Calculated properties

crystal	case	functional	remark	binding energy of occupied level 1 counted down from the HOMO, degenerate levels counted once [eV]	binding energy of occupied level 2 counted down from the HOMO, degenerate levels counted once [eV]	binding energy of occupied level 3 counted down from the HOMO, degenerate levels counted once [eV]	binding energy of occupied level 4 counted down from the HOMO, degenerate levels counted once [eV]	binding energy of occupied level 5 counted down from the HOMO, degenerate levels counted once [eV]	binding energy of occupied level 6 counted down from the HOMO, degenerate levels counted once [eV]
gaseous Mo(NtBu)Me	name: (tert-butylimido)(methyl)molybdenum	G0W0@ωB97X-D3(BJ)//ωB97X-D3(BJ)	not checked against measurements	7.4	8.0	8.2	8.9	9.3	9.7